Calculated properties

Calculations on interstitial Ir in β-Si3N4 in P63/m (charge -2, spin 1/2, about C3h symmetry, nucleus: N with 3 Si at 1.73 to 1.79 Å, 2.57 Å from the atom with the most spin, mean of 3 alike) with DD-PBE0 on HSE06 geometries (remark: this charge is never the stable one) yield an isotropic part of the nitrogen-14 hyperfine tensor of 11.7 MHz, a dipolar hyperfine coupling T of ¹⁴N (A∥ = A$_{iso}$ + 2T) of 3.71 MHz, a ¹⁴N nuclear quadrupole coupling constant of -1.39 MHz and an atomic spin population (Voronoi partitioning) of 0.068 electrons.
With r²SCAN on HSE06 geometries, we obtain for an Os substitutional on Ga in GaN (charge 0, spin 1/2, about Cs symmetry, nucleus: N with 3 Ga at 1.93 to 1.96 Å and 1 Os at 1.98 Å, 1.98 Å from the atom with the most spin) (remark: in a test radical the isotropic part was over 25% off the all-electron value) an isotropic part of the nitrogen-14 hyperfine tensor of 3.28 MHz and a dipolar hyperfine coupling T of ¹⁴N (A∥ = A$_{iso}$ + 2T) of 3.94 MHz.
Calculations on the complex formed by H in an interstitial position and a Mg substitutional on Al in AlN (charge +1, spin 1/2, about Cs symmetry, nucleus: N with 3 Al at 1.91 Å and 1 Mg at 2.23 Å, with the most spin) with PBEsol on HSE06 geometries yield an isotropic part of the nitrogen-14 hyperfine tensor of 7.29 MHz, a dipolar hyperfine coupling T of ¹⁴N (A∥ = A$_{iso}$ + 2T) of 16.3 MHz, a ¹⁴N nuclear quadrupole coupling constant of 2.62 MHz and an atomic spin population (Voronoi partitioning) of 0.351 electrons.
With r²SCAN on HSE06 geometries, we obtain for the complex formed by H in an interstitial position and B on the N site in hexagonal BN (at the measured lattice, charge 0, spin 1/2, about Cs symmetry, nucleus: N with 3 B at 1.43 to 1.46 Å, 2.55 Å from the atom with the most spin, mean of 2 alike) (remark: in a test radical the isotropic part was over 25% off the all-electron value) an isotropic part of the nitrogen-14 hyperfine tensor of 4.60 MHz and a dipolar hyperfine coupling T of ¹⁴N (A∥ = A$_{iso}$ + 2T) of 1.58 MHz.